Calculated properties

## GaMg2Pt3 [R-3m]
r²SCAN results
imaginary dielectric function ε2 (interband only) at 0.5 eV: 31
imaginary dielectric function ε2 (interband only) at 0.75 eV: 18
imaginary dielectric function ε2 (interband only) at 1 eV: 36
imaginary dielectric function ε2 (interband only) at 1.25 eV: 47
imaginary dielectric function ε2 (interband only) at 1.5 eV: 32
imaginary dielectric function ε2 (interband only) at 2 eV: 21